When Ti5HfN6 (P-3m1) is calculated with PBEsol, the formation enthalpy is -1.90 eV per atom.
We ran PBEsol on cubic MgIrRhAl (#216) and found that its formation enthalpy is -0.73 eV per atom.
When rhombohedral CdScAsSe (#160) is calculated with PET-OMat-S (machine-learned potential), the formation enthalpy is -0.77 eV per atom.
When monoclinic Zr4Cu3PdAl4 (#10) is calculated with HSE06, the formation enthalpy is -0.54 eV per atom.
We ran OFR2 on tetragonal Ti3Au (#139) and found that its formation enthalpy is -0.24 eV per atom.
We ran vdW-DF-cx on Ti4Ir (I4/m) and found that its formation enthalpy is -0.46 eV per atom.
When monoclinic In2SSe2 (#9) is calculated with LDA, the formation enthalpy is -0.54 eV per atom.
We ran r²SCAN on orthorhombic Ga5BSb6 (#25) and found that its formation enthalpy is -0.08 eV per atom.